{"compound": "BaBiPS4", "space_group": "#12", "method": "TM", "near-Fermi-level density of states (DOS, window half-width ≈ 0.4 eV) [states/eV per atom]": 0.317}
{"compound": "CaYZn2Ga2", "space_group": "P-3m1", "system": "+2% biaxial strain in the (0001) plane", "method": "DFT-LDA", "calculated energy band gap [eV]": 0.0}
{"compound": "PbSnSeTe", "space_group": "#99", "method": "DFT (PBEsol)", "volume per atom [Å^3/atom]": 30}
{"compound": "CaBiSe2Br", "space_group": "#12", "system": "(001) biaxial strain, ε = -1.5%", "method": "r2SCAN meta-GGA", "electron effective mass [mₑ]": 0.33}
{"compound": "Cs2InH5", "space_group": "#123", "system": "under uniaxial strain of +1% in the [110] direction", "method": "DFT (PBEsol)", "hole effective mass (harmonic mean over directions) [mₑ]": 0.667, "ΔE vs. the undeformed cell [meV atom⁻¹]": 0.042, "stress along the uniaxial loading direction (positive for tension) [GPa]": 0.158}
{"compound": "Pb2ZnSTe2", "space_group": "#139", "system": "at 4.5 gigapascals", "method": "r2SCAN meta-GGA", "volume per atom [Å^3/atom]": 28}
{"compound": "Mg2TaO3", "space_group": "#164", "method": "r2SCAN meta-GGA", "near-Fermi-level density of states (DOS, window half-width ≈ 0.2 eV) [states/eV per atom]": 0.141}
{"compound": "HfRh4Ag2Si", "space_group": "#123", "system": "keeping the HfRh4Zn2Si lattice", "method": "HSE06 hybrid DFT", "elastic stiffness c33 [GPa]": 322.4, "elastic stiffness c44 [GPa]": 106.1, "ν_VRH": 0.387, "isotropic aggregate V_P [km s⁻¹]": 5.489, "polycrystalline transverse sound velocity [km s⁻¹]": 2.355, "Debye temperature (elastic) [K]": 329.6}
{"compound": "C7H8P2O2", "space_group": "#2", "method": "HSE06+D3(BJ)", "calculated minimum direct energy gap [eV]": 1.803}
{"compound": "Ti4Mo3", "space_group": "#8", "method": "SOGGA", "remark": "doubtful: it includes the strain energy of another functional's geometry", "formation energy [eV atom⁻¹]": -0.1}
{"compound": "CaLa2SnO6", "space_group": "#148", "method": "HSE06 hybrid DFT", "calculated minimum direct energy gap [eV]": 6.141, "hole effective mass (harmonic mean over directions) [mₑ]": 1.240}
{"compound": "WS3", "space_group": "Pbcn", "system": "at 1 GPa", "method": "rev-vdW-DF2", "hole effective mass (harmonic mean over directions) [mₑ]": 0.929}
{"compound": "Sr2Ga2Bi", "space_group": "#65", "method": "HSEsol+SOC", "near-Fermi-level density of states (DOS, window half-width ≈ 0.2 eV) [states/eV per atom]": 0.417}
{"compound": "InScPt2Ga2", "space_group": "#164", "method": "DFT (PBEsol)", "volume per atom [Å^3/atom]": 17}
{"compound": "Mg2FePN4", "space_group": "#42", "method": "r2SCAN meta-GGA", "total magnetic moment per atom [Bohr magnetons per atom]": 0.0}
{"compound": "C18H10Br2N2", "space_group": "#14", "method": "MVS", "calculated energy band gap [eV]": 2.4}
{"compound": "BaZrPd2Sb2", "space_group": "#164", "method": "r2SCAN meta-GGA", "formation energy [eV atom⁻¹]": -1.0}
{"compound": "In5Al3As4Sb4", "space_group": "R3m", "method": "HSE06 hybrid DFT", "volume per atom [Å^3/atom]": 30}
{"compound": "PdPt2PTe", "space_group": "#11", "method": "r2SCAN meta-GGA", "P-site bond length averaged over the 7 nearest neighbours [angstrom]": 2.534}
{"compound": "In5AgSeS7", "space_group": "#160", "method": "PET-OMat-S (machine-learned potential)", "remark": "without LO-TO splitting", "highest-frequency Γ mode without LO–TO splitting [cm⁻¹]": 332}
{"compound": "Cd3Hg2ZnTe6", "space_group": "#156", "system": "(0001) biaxial strain, ε = +0.8%", "method": "HSE06 hybrid DFT", "lattice constant a [angstrom]": 4.621, "unit-cell parameter c [angstrom]": 22.50, "density [g/cm^3]": 6.264, "avg. NN distance r_NN [angstrom]": 2.805, "distance from tellurium to the closest atom in its first coordination shell [angstrom]": 2.675, "distance from Te to its farthest first-shell neighbor [angstrom]": 2.849}
{"compound": "SrMgZnSi2", "space_group": "#119", "method": "r2SCAN meta-GGA", "lattice constant a [angstrom]": 4.387, "unit-cell parameter c [angstrom]": 10.72, "density [g/cm^3]": 3.759, "avg. NN distance r_NN [angstrom]": 2.686}
{"compound": "Hf4WN4", "space_group": "I4/m", "method": "BEEF-vdW", "volume per atom [Å^3/atom]": 12}
{"compound": "Li2SnGeSe4", "space_group": "#8", "system": "keeping the Li2SnGeS4 lattice", "method": "SCAN+rVV10", "hole effective mass (harmonic mean over directions) [mₑ]": 0.269}
{"compound": "Pd2Si3", "space_group": "P63/mmc", "method": "PET-OMAD-S (machine-learned potential)", "volume per atom [Å^3/atom]": 16}
{"compound": "Pd7Ge", "space_group": "#225", "system": "(001) biaxial strain, ε = +2.4%", "method": "r2SCAN meta-GGA", "near-Fermi-level density of states (DOS, window half-width ≈ 0.2 eV) [states/eV per atom]": 1.189, "ΔE vs. the undeformed cell [meV atom⁻¹]": 4.258, "average in-plane stress (tensile positive) [GPa]": 1.918}
{"compound": "Co3CuAl4", "space_group": "#47", "method": "vdW-DF-cx", "calculated energy band gap [eV]": 0.0}
{"compound": "Hf3Zr3GaBi2", "space_group": "P-62m", "system": "+3% biaxial strain in the (11-20) plane", "method": "MACE-MPA-0 (machine-learned potential)", "volume per atom [Å^3/atom]": 23}
{"compound": "Cd3Mg2Se3TeS", "space_group": "#8", "method": "HSE06 hybrid DFT", "formation energy [eV atom⁻¹]": -1.0}
{"compound": "MgAlInGeO6", "space_group": "R3", "method": "HSE06 hybrid DFT", "volume per atom [Å^3/atom]": 10}
{"compound": "Mo2RhNi", "space_group": "#123", "method": "DFT-LDA", "formation energy [eV atom⁻¹]": -0.1}
{"compound": "C4Cl4S3", "space_group": "P-1", "system": "at 4.5 GPa", "method": "r²SCAN+D3(BJ)", "hole effective mass (harmonic mean over directions) [mₑ]": 3.206}